| formula | symmetry | case | theory | quadrupole coupling eQVzz/h of ²⁷Al [MHz] | net spin on the atom (in its Voronoi cell) [electrons] |
|---|---|---|---|---|---|
| wurtzite AlN | P63mc | Pd-on-Al substitution (Pd_Al), charge -1, spin 1, about Cs symmetry, nucleus: Al with 4 N at 1.85 to 1.91 Å, 3.09 Å from the atom with the most spin, mean of 2 alike | r2SCAN on HSE06 geometries | -4.40 | 0.003 |
| alpha-Al2O3 | R-3c | Ga-O pair (Ga_Al–O_i), charge +1, spin 1/2, about C1 symmetry, nucleus: Al with 6 O at 1.80 to 2.03 Å, 2.77 Å from the atom with the most spin | PBEsol on HSE06 geometries | 4.54 | 0.001 |